Calculated properties

r2SCAN+U predicts that the MoZr2Ba3O9(20-1) surface [C2/m, No. 12] (Ba3O3-terminated, with Zr2MoO6 beneath, from the bulk band edges) has an ionisation energy of 2.55 eV. r2SCAN gives AgHg2GaS4 [I-42m] a calculated direct gap Eg,dir with spin-orbit coupling included of 0.52 eV.